First-principles data

- Na6ZnSe2S2 [Cmc21, no. 36]: DFT (PBEsol) excess enthalpy over a mechanical mixture of P63mc Na6ZnSe4 and P63mc Na6ZnS4 1.297 meV/atom